{"formula": "OsAl2", "sg": "I4/mmm", "case": "(001) biaxial strain, ε = -0.8%", "xc": "PBEsol", "strain energy per atom [meV/atom]": 2.187, "average in-plane normal stress (+ tensile, − compressive) [GPa]": -3.216}
{"formula": "Co3Si2", "sg": "P-6m2", "xc": "AM05", "net magnetic moment μ [Bohr magnetons per atom]": 0.2}
{"formula": "InAl3Sb4", "sg": "R3m", "xc": "LDA", "atomic volume [Å³/atom]": 30}
{"formula": "ordered Mg0.5Cd0.5S0.5Se0.5", "sg": "P3m1", "case": "[11-20] axis strained uniaxially by +2.4%", "xc": "PBEsol", "hole effective mass (harmonic mean over directions) [m₀]": 0.471, "strain energy per atom [meV/atom]": 1.900, "uniaxial tensile stress (negative in compression) [GPa]": 1.038}
{"formula": "FeO", "sg": "P42/mmc", "xc": "PBEsol", "remark": "not the ground state; doubtful: it includes the strain energy of another functional's geometry", "total energy with respect to the NaCl-type structure [meV/atom]": -69.10}
{"formula": "Zn3S2Se", "sg": "Cm", "case": "[100] axis strained uniaxially by -2.4%", "xc": "PBEsol", "atomic volume [Å³/atom]": 20}
{"formula": "GeZr2O6", "sg": "I4/mmm", "xc": "SevenNet-0 (machine-learned potential)", "ΔEf [eV/atom]": -2.5}
{"formula": "AuAg", "sg": "P-6m2", "xc": "MS2", "calculated E_gap [eV]": 0.0}
{"formula": "YNiPdAl3", "sg": "P63/mmc", "xc": "PET-OMat-S (machine-learned potential)", "ΔEf [eV/atom]": -0.7}
{"formula": "CuIn2GeO6", "sg": "P-6m2", "case": "(0001) biaxial strain, ε = -2.4%", "xc": "PBEsol", "atomic volume [Å³/atom]": 11}
{"formula": "Mn2Fe2Co10NiPd", "sg": "I4/mmm", "case": "(001) biaxial strain, ε = -2%", "xc": "PBEsol", "a-axis lattice constant [Å]": 4.885, "lattice parameter c [Å]": 14.21, "ρ_calc [g/cm³]": 9.556, "average distance from each atom to its closest neighbor [Å]": 2.421, "smallest first-neighbour distance of manganese [Å]": 2.435, "d_max from Mn to its first coordination shell [Å]": 2.443}
{"formula": "ordered Mg0.5Cd0.5S", "sg": "R-3m", "case": "(0001) biaxial strain, ε = +1.5%", "xc": "PBE0@PBE", "calculated E_gap [eV]": 2.9}